{"formula": "RuBr2F", "sg": "Immm", "xc": "r2SCAN+rVV10", "volume per atom [A^3/atom]": 21.6}
{"formula": "BaLi8Zn", "sg": "R-3m", "xc": "r²SCAN", "magnetization M [Bohr magnetons per atom]": 0.00}
{"formula": "Na4O5W", "sg": "P-1", "xc": "r²SCAN", "high-frequency dielectric constant ε_∞ (r2SCAN)": 3.18}
{"formula": "BaCu4S3", "sg": "Cmcm", "xc": "r²SCAN", "remark": "without LO-TO splitting", "highest-frequency Γ mode without LO–TO splitting [cm-1]": 309}
{"formula": "IrMgZn2", "sg": "I4/mmm", "xc": "a learned potential, at 300 K with vibrations, on a structure that the potential relaxed and DFT didn't", "V(300 K) from an ML potential including phonons [A^3/atom]": 14.50}
{"formula": "HRbSiSn", "sg": "P3m1", "xc": "HSE", "calculated energy band gap [eV]": 1.55}
{"formula": "Ir2S3", "sg": "Pbcn", "xc": "Boltzmann equation in r2SCAN", "lattice thermal conductivity (κ_xx + κ_yy + κ_zz)/3 at 300 K (r2SCAN, BTE) [W m⁻¹ K⁻¹]": 27.80}
{"formula": "AgCdMg2Rh2", "sg": "P-3m1", "xc": "GGA-PBE", "magnetization M [Bohr magnetons per atom]": 0.00}